Computed values

TaGeSi [Fdd2] by PBEsol → room-temperature resistivity 28.2 μΩ·cm [observed: TaGeSi (P6222): resistivity 60 μΩ cm (298 K)]
CaYSi2 [Amm2, no. 38] by PBEsol → room-temperature resistivity 31.7 μΩ·cm